monoclinic ZrO2 in P21/c, F on O's site next to Ga on Zr's site, charge +1, spin 1/2, on the O site with 3 Zr at a mean 2.09 Å, about C1 symmetry, nucleus: Ga with 5 O at 1.90 to 2.12 Å, part of the defect, 2.12 Å from the atom with the most spin | r2SCAN on HSE06 geometries (remark: a lower, rearranged state exists; the isotropic part lacks core polarization; in a test radical the isotropic part was over 25% off the all-electron value) | isotropic hyperfine parameter a(⁶⁹Ga): -56.1 MHz | ⁶⁹Ga anisotropic hyperfine parameter b (A∥ = a + 2b): -1.03 MHz
bare Ge(100), with buckled dimers (p(2×2)), band of the Mo-O stretch of O bonded to Ge and Mo (one mode per cell) at the reacting site before the step MoO2Cl* → MoO2* + Cl* (earlier: MoO2Cl2 dissociates at its bond to Cl), 1.3 nm² cell | PBEsol (remark: not checked against measurements) | infrared intensity I⊥ (per cell, field perpendicular to the surface plane): 0.2 km/mol
hafnon (HfSiO4), substitutional Al on the Si site adjacent to Si on the Hf site (Al_Si–Si_Hf), charge 0, spin 1/2, about C1 symmetry, nucleus: O with 2 Si at 1.64 to 1.93 Å and 1 Hf at 2.19 Å, 2.48 Å from the atom with the most spin | DD-PBE0 on HSE06 geometries (remark: a lower, rearranged state exists) | isotropic hyperfine parameter a for ¹⁷O: -10.0 MHz | ¹⁷O anisotropic HFCC A_aniso (A∥ = A_iso + 2A_aniso): -2.58 MHz | quadrupolar coupling constant χ of oxygen-17: 4.41 MHz | spin density integrated over the atom's Voronoi cell: 0.014 electrons
CH3CCHC(CH2)O* → CH2CCHC(CH2)O* + H* on η2-CuAl(001) (Al/Cu-terminated, axis convention b < c < a) | optB88-vdW//rev-vdW-DF2 (remark: not checked against measurements) | reaction energy relative to isolated adsorbed species, without coadsorbate interactions: 0.35 eV